Calculated properties

Rb31RaAcTi7O32 (P1) by r2SCANh → calculated band gap 3.05 eV